First-principles data

Within r2SCAN+rVV10, the band of the antisymmetric C-H stretch of CH3 bonded to Si (6 modes per cell) at the reacting site before the step O-H* + HfCl4 → O-HfCl3* + HCl on α-cristobalite SiO2(101) with a trimethylsiloxy grafting density of 2.4 nm⁻² and 2.4 OH groups per nm² (1.6 nm² cell) (remark: such values missed their lab check in r2SCAN+rVV10; one of several forms of this termination) is found to have an intensity-weighted mean harmonic frequency of 3107 cm-1, an anharmonic wavenumber estimated from a Morse potential of 2980 cm-1 and a harmonic wavenumber ν̃ of the deuterated analogue (D instead of H) of 2297 cm-1.